Calculated properties

ZnWO4 (P2/c) by LDA -> theoretical Eg 2.7 eV
ordered GaI0.5Br0.5 (C2/m, monoclinic) by LDA -> atomic volume 33 Å3/atom
CaCo2SiGe (I4mm, tetragonal) by LAK -> DOS within ~0.2 eV of EF 0.334 states/eV per atom
WMoRh2 (P4/mmm) by HSE06 -> C13 200.9 GPa, C33 545.2 GPa, C44 204.0 GPa, Poisson's ratio νH in the Hill approximation 0.268, isotropic aggregate VP 6.264 km s⁻¹, transverse acoustic velocity vT in polycrystalline form 3.529 km s⁻¹